DFT results

Crystal; Theory; Remark; Wad (unrelaxed) [J/m^2]; Sheet-to-surface distance [Å]; Contact work function [eV]; VL shift on addition of the two-dimensional layer [eV]
monolayer HfS2 on Co(10-10); r2SCAN+rVV10; -; 1.410; 1.701; 4.838; 0.149
single-layer WS₂/Ni(100); r2SCAN+rVV10; -; 1.495; 2.03; 5.066; -0.434
monolayer MoSe2 on AuIn2(111); r2SCAN+rVV10; -; 0.441; 2.887; 4.205; 0.260
single-layer MoSe₂/HfSiS; r2SCAN+rVV10; -; 0.304; 3.40; 4.698; 0.078
monolayer ZrSe3 on In(001); r2SCAN+rVV10; the sheet didn't stay whole; 0.924; 2.898; 4.079; 1.007
single-layer GaTe/Fe(110); r2SCAN+rVV10; -; 1.221; 2.43; 5.034; -0.854
single-layer GaTe/Bi(0001); r2SCAN+rVV10; -; 0.237; 3.53; 4.197; -0.214
single-layer phosphorene/Mo(110); r2SCAN+rVV10; the sheet didn't stay whole; 4.729; 1.984; 4.646; -0.235
single-layer PdSe₂/PtTe₂; r2SCAN+rVV10; -; 0.302; 3.159; 4.399; 0.136